Crystal, Space group, System, Method, Density of states within about 0.4 eV of the Fermi energy [states/eV per atom]
Ag5Pt7, "Pmm2, #25", "neutral Vac_Pt defect (site 2 of 5), 36-atom cell", r2SCAN+SOC, 0.663